DFT results

[DFT-r2SCAN] Cd4Hg2MgZnTe8 [P1]: hole eff. mass (directional harmonic avg.) = 0.183 m0, alloy formation enthalpy from the Cm parent compounds Cd2HgZnTe4 and Cd2HgMgTe4 = 0.678 meV per atom